CH3CH2OH* → CH3CH2O* + H* on Ru(0001) precovered with 1.3 dmbd nm⁻², 1.59 nm² cell, dmbd: 2,3-dimethylbutadiene | optB88-vdW//rev-vdW-DF2 (remark: the same calculation in rev-vdW-DF2 missed its lab check on clean surfaces' barriers; any barrier to entering the layer is left out) | transition-state energy referenced to the vapour-phase reactant -0.08 eV
reaction Mo((CH3)3CN)2Cl2* → Mo((CH3)3CN)2Cl* + Cl* on Mo(110) precovered with 5.7 CH3 per nm², A = 1.75 nm² | rev-vdW-DF2 (remark: this method missed its lab check on clean surfaces' barriers; the saddle has no imaginary mode on a rigid slab) | transition-state energy referenced to the vapour-phase reactant -2.25 eV